At the rev-vdW-DF2 level, TiCp adsorbed on Al-terminated γ-TiAl(110) shows a minimum Ti-Ti bond length between adsorbate and surface of 2.63 Å, a shortest adsorbate-to-substrate Ti–Al bond distance of 2.78 Å, a longest Ti–C bond in the adsorbed species of 2.38 Å and a d_max(C-C) within the adsorbate of 1.43 Å.